DFT results

With GFN1-xTB (tight binding), we obtain for SiC in P63/mmc a total energy with respect to the P63mc structure of 853.9 meV per atom. With DFT-PBEsol, we obtain for zinc-blende ZnS in F-43m a total energy with respect to the P63mc structure of -1.41 meV per atom.